Computed values

r2SCAN predicts that LiMg2Ni5B in I4mm has a magnetic moment per atom of 0.00 μ_B/atom.

r2SCAN gives Ti8CoOs3 in P4/mmm, no. 123 (remark: the magnetic order is undecided) a magnetic moment per atom of 0.00 μ_B/atom.

r2SCAN predicts that Zr3TiCdAl2 in Pmmm, no. 47 has a magnetic moment per atom of 0.00 μ_B/atom.

r2SCAN predicts that Na2Cd(CO3)2 in R-3, no. 148 has a magnetic moment per atom of 0.00 μ_B/atom.

r2SCAN gives Na2CuFe2O6 in P312 a magnetic moment per atom of 0.00 μ_B/atom.

r2SCAN gives CaCuAl2 in Cmcm, no. 63 a magnetic moment per atom of 0.00 μ_B/atom.

HSE06 gives lithium zinc germanate in Pc, no. 7 a magnetic moment per atom of 0.00 μ_B/atom.

r2SCAN gives TlBa2SbO6 in C2/m, no. 12 a magnetic moment per atom of 0.00 μ_B/atom.